## monoclinic HfO2 (P21/c), In on Hf's site next to interstitial Li, charge +1, spin 1/2, about C1 symmetry, nucleus: Hf with 7 O at 2.05 to 2.24 Å, 3.56 Å from the atom with the most spin
DD-PBE0 on HSE06 geometries results
remark: the isotropic part lacks core polarization
isotropic hyperfine coupling constant of ¹⁷⁷Hf: -11.6 MHz
dipolar ¹⁷⁷Hf hyperfine coupling constant T (A∥ = a<sub>iso</sub> + 2T): -0.45 MHz

## ZrHfO<sub>4</sub> (Pc), silicon-silicon pair (Si<sub>Hf</sub>–Si<sub>Hf</sub>), polar orthorhombic phase, Hf and Zr in alternate (001) planes, charge -1, spin 1/2, about C1 symmetry, nucleus: Hf with 7 O at 2.01 to 2.27 Å, 3.42 Å from the atom with the most spin
DD-PBE0 on HSE06 geometries results
remark: hardly checked against measurements for such a metal; this charge is never the stable one; the isotropic part lacks core polarization
isotropic hyperfine coupling constant of ¹⁷⁷Hf: -9.54 MHz
dipolar ¹⁷⁷Hf hyperfine coupling constant T (A∥ = a<sub>iso</sub> + 2T): 2.41 MHz